DFT results

When LiPb2NiO6 (P1) is calculated with DFT-r2SCAN (remark: the magnetic order is undecided), the net moment is 0.10 μB/atom.
When wurtzite AlN (P63mc) is calculated with DFT-r2SCAN, the energy of formation is -1.63 eV/atom. When it is measured, the formation enthalpy is -318 kJ/mol (hexagonal, 298 K).
We ran r2SCAN+rVV10 on a Sc6Pt5(112) slab (Immm, No. 71) and found that its surface energy is 1.61 J/m2.
We ran DFT-r2SCAN on NaEuHg6 (P-6m2, No. 187) and found that its largest atomic moment is 6.90 μB, its magnetisation is 0.42 T, its size of the spin polarisation at Fermi level is 10 % and its lead of parallel spins over the best other order is 5 meV per magnetic atom.
We ran DFT-PBEsol on Zr36TaGe17N18 (P-6m2, No. 187) and found that its density is 7.36 g/cm³, its energy above competing phases is 130 meV/atom and its states at Fermi level is 0.43 per eV per atom.
When Mg2MnF6 (P-31m, No. 162) is calculated with r2SCAN+rVV10, the volume is 11.3 Å³/atom.
We ran DFT-r2SCAN on In7OsAs8S32 (C2, No. 5) and found that its density is 3.45 g/cm³, its energy above competing phases is 122 meV/atom and its cohesive energy is 3.22 eV/atom.
We ran the study of doping limits (r2SCAN+rVV10, against HSE06's band edges) on RbCu3S2 (P-3m1, No. 164) and found that its p-type doping limit above the valence-band top is -0.11 eV and its n-type doping limit below the conduction-band bottom is 0.48 eV.